| compound | space group | case | functional | remark | result |
|---|---|---|---|---|---|
| rock-salt AlN co-doped with 25 at.% Be and 25 at.% Si (cation basis) | - | fully relaxed, single Al₂₄Be₁₂Si₁₂N₄₈ SQS | r2SCAN+rVV10 | - | mean Bader charge of Al 2.55 e; mean Bader charge of Si 3.18 e; mean Bader charge of Be 1.75 e; mean Bader charge of N -2.50 e |
| amorphous HfO₂ sandwiched between two Pt(111) electrodes | - | Hf atom (bonded to 5 O at 2.03 to 2.12 Å and 2 Pt at 2.95 to 3.15 Å; 4.2 Å from the defect's centre; 2.7 Å into the amorphous HfO2 from the electrode's outer plane) at H on O's site (1.9 Å into the amorphous HfO2 from the electrode's outer plane) in a stack | PBEsol ΔSCF on r2SCAN geometries | atoms' shifts narrowly missed their lab check; one small model of the interface; the stack has a lower, rebuilt form; includes a wider rearrangement of the stack; atoms move off their sites; the frozen core made Hf's shifts 21% too large in test molecules | core-level Hf 4f binding-energy shift (relative to the same atom without the defect) 0.27 eV; initial-state part of the Hf 4f shift (relative to the same atom without the defect) 0.43 eV; final-state (screening) part of the Hf 4f shift (relative to the same atom without the defect) -0.16 eV |
| Ga₂O₃ (amorphous) | - | O atom (bonded to 4 Ga; to 3 Ga without the defect; 3.26 Å from the defect) at interstitial H (charge -1; as a hydroxyl; nearest metals Ga at 2.5 Å, Ga at 2.5 Å, Ga at 2.8 Å, Ga at 2.9 Å and Ga at 3.1 Å) | LAK on r2SCAN geometries | such values missed their lab check; a learned potential made the glass; metals trap two of the electrons | quadrupole coupling C_Q of ¹⁷O 3.76 MHz |
| aq. reaction producing ZnBr(OH)(H₂O)₂ + TeH₂ from HBr + Zn(OH)(TeH)(H₂O)₂ | - | 1 mol dm⁻³ in pure water, undissociated forms, no explicit solvent | LC-ωPBE-D3(BJ)/SMD//B3LYP-D4 | checked against only a few measurements | Gibbs energy of reaction at 25 °C -46.8 kJ/mol |
| (La, V)-codoped t-HfO₂ (P42/nmc) with dopants on 9.38% and 9.38% of cation sites, respectively | - | fully relaxed, single Hf₂₆La₃V₃O₆₄ SQS | r2SCAN+rVV10 | the tetragonal cell is distorted, and is tetragonal only on average | volume per cation site 34.11 Å³ |
| thermal ALD of Ir on Ir(100) from Ir(EtCp)(chd), then HCOOH | - | doses: 10 Pa for 2 s then 100 Pa for 10 s, with 5 s purges, chd: 1,3-cyclohexadiene | a mean-field microkinetic model on optB88-vdW//rev-vdW-DF2 (worse than guessing on published processes) | this model missed its lab check; the model has no sink for the precursor's carbon, so any that stays limits growth; no growth of Ir, with solid C favoured; that may be false, as this functional puts deposition too far uphill | net Ir growth per cycle (100 °C) 0.00 atoms/nm²; net Ir growth per cycle (200 °C) 0.00 atoms/nm² |
| amorphous Ga-Zn oxide (Ga:Zn = 1:1) | - | O atom (bonded to 2 Ga and 1 Zn; 3.77 Å from the defect) at interstitial H (charge -1; as a hydroxyl; nearest metals Ga at 2.5 Å, Zn at 2.6 Å, Zn at 2.7 Å, Ga at 2.7 Å and Ga at 3.6 Å) | HSE06 on r2SCAN geometries | such values missed their lab check; a learned potential made the glass; metals trap two of the electrons; includes a lasting rearrangement of the glass | quadrupole coupling C_Q of ¹⁷O 5.87 MHz |
| wurtzite gallium nitride | - | manganese incorporated on the gallium sublattice neighboring sulfur incorporated on the nitrogen sublattice, charge 0, spin 5/2, about Cs symmetry, nucleus: N with 3 Ga at 1.91 Å and 1 Mn at 2.03 Å, 2.03 Å from the atom with the most spin | r2SCAN on HSE06 geometries | in a test radical the isotropic part was over 25% off the all-electron value | isotropic ¹⁴N hyperfine coupling a 1.51 MHz; axial ¹⁴N hyperfine coupling b (A∥ = a + 2b) 0.27 MHz |
| a single Au adatom on bare GaAs(110) | - | - | r2SCAN+rVV10 | this method missed its lab check on metal adatoms | adsorption energy from the free atom (negative if bound) -2.468 eV |
| H₃PO₄-mediated hydrolytic Ge–Ge scission of Ge(GeH₃)₃-GeH₃, a cluster model for germanium, in water | - | 1 M etchant, +3 explicit H2O, direct reaction, no adduct formed | r2SCAN-D4/SMD//B3LYP-D4 | this method missed its lab check; ωB97M-V's barriers for Ge and SiGe are far above those from measured etch rates | Gibbs energy barrier at 25 °C (largest rise from the reactants or any minimum reached first) 182.2 kJ/mol; log10 of the Eyring rate per bond in s⁻¹ (25 °C, 1 mol/L of etchant) -19.1 |
| trigonal Ni₂Al₃ | P3̄m1 | vacancy-mediated migration of zirconium, substitutional on the Ni site, paired with V_Ni | PBEsol on r2SCAN geometries | the same calculation in r2SCAN missed its lab check; an upper bound | activation energy of diffusion at a fixed vacancy concentration 1.89 eV |
| hexagonal vanadium aluminum carbide | P6₃/mmc | vacancy-mediated migration of zirconium, substitutional on the Al site, paired with V_Al | DFT-r2SCAN | - | magnetic moment of Zr (at the transition state) 0 μB; relaxation volume (at the transition state) 8.2 Å³; shortest Zr-V distance (at the transition state) 2.68 Å; shortest Zr-Al distance (at the transition state) 2.83 Å |